Simulation summary

According to r2SCAN+rVV10, the (010) surface of K2NaGaP2 (Ibam) (ending in K over P) has an E_surf of 0.27 J m-2.
According to DFT (r2SCAN), the (010) surface of YAu3 (Pmmn) (ending in half a plane of Au over half a plane of Au and YAu) has an E_surf of 1.07 J m-2.
At the DFT (r2SCAN) level, the (0001) surface of TbH3 (P-3c1) (ending in 3 H over H) shows an E_surf of 0.61 J m-2.
According to DFT (r2SCAN), the (01-12) surface of In2(CN2)3 (R-3c) (ending in N over C) has an E_surf of 0.49 J m-2.